Formula; System; Theory; Remark; Result
2×2-reconstructed GaN(0001) surface with N adatoms and H coverage; "reaction GaCl3(g) + H* → GaCl2* + HCl(g) (exchange with a surface group; the molecule's Cl atom bonds to the surface group's H atom, and the rest of the molecule stays on the surface) at a surface N adatom, surface supercell of 1.05 nm²"; HSE06-D3(BJ)//r2SCAN+rVV10; "not checked against measurements; the saddle may be that of another motion"; "Ea from the adsorbed state 3.36 eV; ETS − E(separated reactants) -0.21 eV; reverse activation energy from the adsorbed products 0.00 eV; overall barrier height, largest energy difference between any state and a later, higher one, counting desorption 3.86 eV"
otherwise clean Si(001)-2×1 with one Ge atom substituted at the nearest equivalent top-layer site that is not bonded to the site; "reaction SiH2* → SiH* + H* (decomposition of an adsorbed fragment; the group's H moves to a surface Si atom that is two bonds from its site) bridging the two atoms of one dimer (Si and Si), surface supercell of 2.36 nm²"; HSE06-D3(BJ)//r2SCAN+rVV10; "r2SCAN+rVV10 missed its lab check on barriers; the path was followed in a higher electronic state"; "activation energy 1.20 eV; barrier for the reverse reaction 1.06 eV"
clean Rh(111); reaction TiCl4 → TiCl3* + Cl* (dissociative adsorption), surface supercell of 0.99 nm²; rev-vdW-DF2//r2SCAN+rVV10; "r2SCAN+rVV10 missed its lab check on barriers; its electronic state is in doubt; r2SCAN+rVV10's magnetism here may be an artefact"; "Ea from the adsorbed state 0.14 eV; ETS − E(separated reactants) -2.20 eV; barrier for the reverse reaction 0.23 eV; energetic span δE, max(Ej − Ei) with state j after state i 0.14 eV"
clean Mo(110); "reaction C4H10O3P* + H2O → BuPO3H2 + OH* at a full inhibitor layer of butylphosphonic acid (bound by BuPO3H2 → PC4H10O3* + ½ H2; 5.9 per nm²), supercell area of 1.54 nm²"; RPBE//r2SCAN+rVV10; "r2SCAN+rVV10 missed its lab check on layers' densities and losses; a higher saddle may lie on the way; includes a rearrangement of the surface; other bonds change too"; activation barrier relative to the adsorbed state 1.27 eV
H-terminated Si(100)-(2×1), one H per surface dimer atom; reaction Si-H* + TiI4 → Si-I* + TiHI3, supercell area of 1.18 nm²; HSE06-D3(BJ)//r2SCAN+rVV10; r2SCAN+rVV10 missed its lab check on barriers; "activation barrier relative to the adsorbed state 0.87 eV; energy of the transition state with respect to the separated reactants 0.07 eV"
amorphous HfO2 with 6.7×10¹⁴ OH/cm²; "reaction Ta(NMe2)5 → Ta(NMe2)4* + NMe2* (with one of the surface's OH pulled off it and onto the Ta, so that the unit has no bond to the surface; Ta(NMe2)5 = pentakis(dimethylamido)tantalum), supercell area of 1.19 nm²"; ωB97M-V//r2SCAN+rVV10; "r2SCAN+rVV10 missed its lab check on barriers; a lower, reacted state exists; one patch of a glass that a learned potential made"; activation barrier relative to the adsorbed state 0.93 eV
clean Co(0001); reaction MoF6 → MoF5* + F*, supercell area of 0.84 nm²; rev-vdW-DF2//r2SCAN+rVV10; r2SCAN+rVV10 missed its lab check on barriers; "activation barrier relative to the adsorbed state 0.70 eV; energy of the transition state with respect to the separated reactants -0.52 eV"
methylated amorphous SiO2 (a model of SiOCH), with 2.8 Si-CH3 and 1.4 OH per nm², carrying the product of O-H* + Ru(tmm)(CO)3 → O-Ru(CO)3(tmm·H)*; reaction Ru(CO)3(tmm·H)* + H2 → RuH(CO)3* + tmm·H2, supercell area of 1.45 nm²; r2SCAN+rVV10; "not checked against measurements; one patch of a glass that a learned potential made; the precursor's own reaction is doubtful; the slab may have a lower form"; "activation barrier relative to the adsorbed state 1.19 eV; energy of the transition state with respect to the separated reactants 1.12 eV; reaction energy with the products still adsorbed, referenced to the separated reactants -0.71 eV; overall reaction energy, separated reactants to separated products 0.77 eV; overall reaction energy, separated reactants to separated products (annealed surface) 0.62 eV; gaseous product desorption energy 1.48 eV"
amorphous Al2O3 with 7.2×10¹⁴ OH/cm²; reaction O-H* + SiMe2(NMe2)2 → O-SiMe2(NMe2)* + HNMe2 (SiMe2(NMe2)2 = bis(dimethylamino)dimethylsilane), supercell area of 1.11 nm²; rev-vdW-DF2//r2SCAN+rVV10; "r2SCAN+rVV10 missed its lab check on barriers; a higher saddle may lie on the way; one patch of a glass that a learned potential made; the slab has a lower form"; "activation barrier relative to the adsorbed state 0.81 eV; energy of the transition state with respect to the separated reactants -0.45 eV"
hydroxylated m-ZrO2(001) (7.5 bridging OH nm⁻²); reaction O-H* + ZrCp(NMe2)3 → O-Zr(C5H5)(NMe2)2* + HNMe2 (first ligand exchange), surface supercell of 1.07 nm²; HSE06-D3(BJ)//r2SCAN+rVV10; r2SCAN+rVV10 missed its lab check on barriers; "Ea from the adsorbed state 0.14 eV; ETS − E(separated reactants) -1.42 eV; reverse activation energy from the adsorbed products 0.24 eV"
H-terminated Si(001)-(2×1) apart from the reaction site, with one Sb atom in the nearest equivalent top-layer site not bonded to the reaction site; reaction Cl* + H* → HCl(g) (recombinative desorption) at the two atoms of one dimer (Si-Cl and Si-H), H-free Sb, 2.36 nm² cell; r2SCAN+rVV10; "this method missed its lab check on barriers; the saddle may be that of another motion"; "activation energy 2.81 eV; reverse activation energy from the adsorbed products 0.05 eV; overall barrier height, largest energy difference between any state and a later, higher one, counting desorption 3.07 eV"
borophosphosilicate glass with a 3:2:14 molar ratio of boron to phosphorus to silicon (model composition Si28B6P4O75); reaction Si-O + NH3 → Si-NH2 + H-O of one molecule with one Si-O bond, for one representative 1.64 Å Si–O bond, attacked Si coordinated by 4 O, leaving O by 2 Si, Si–O–Si angle 128°; rev-vdW-DF2 on r2SCAN+rVV10 geometries; "barely checked against measurements; the glass is a bond-switching model; other bonds change too; probably about 0.2 eV too low, to judge by coupled cluster on molecules; includes the molecule's move from another atom, where it may react more easily"; E_act with respect to the molecule's most favorable state next to the bond 2.57 eV
clean Pt(111); "reaction hexyne → C6H9* + H* (by C-H scission; hexyne = 3-hexyne), supercell area of 1.07 nm²"; r2SCAN+rVV10; "this method missed its lab check on barriers; its electronic state is in doubt"; "activation barrier relative to the adsorbed state 0.84 eV; energy of the transition state with respect to the separated reactants -2.42 eV"
amorphous Si3N4 with 4.3 NH2 and 4.3 NH per nm²; reaction N-H* + hexyne → N-(hexyne·H)* (hexyne = 3-hexyne), 1.16 nm² cell; r2SCAN+rVV10; "this method missed its lab check on barriers; its edge-sharing tetrahedra may be unusually reactive; one patch of a glass that a learned potential made; the slab has a lower form"; "activation barrier relative to the adsorbed state 1.89 eV; energy of the transition state with respect to the separated reactants 1.15 eV"
otherwise H-covered Si(001)-2×1, with one Ga atom just under the site; reaction B2H6(g) → BH3* + BH3(g) (dissociative adsorption) at the two atoms of one dimer (bare Si and bare Si), 2.36 nm² cell; rev-vdW-DF2//r2SCAN+rVV10; "r2SCAN+rVV10 missed its lab check on barriers; a lower path may exist; no saddle was found"; "Ea from the adsorbed state 1.37 eV; overall barrier height, largest energy difference between any state and a later, higher one, counting desorption 1.37 eV"
clean Ru(0001); "reaction Si(nBu)(OH)3 → C4H11O3Si* + H* (by O-H scission; Si(nBu)(OH)3 = butyltrihydroxysilane), supercell area of 1.01 nm²"; optB88-vdW//r2SCAN+rVV10; r2SCAN+rVV10 missed its lab check on barriers; "activation barrier relative to the adsorbed state 0.53 eV; energy of the transition state with respect to the separated reactants -0.90 eV"